Simulation summary

DyAgTe2 (P-421m), (100) surface, 3.5 Å film by GGA-PBEsol => surface energy γ 0.55 J/m²
Cu2MnSiS4 (I-42m), (100) surface plane, 7.9 Å thick layer by GGA-PBEsol => surface energy γ 0.98 J/m²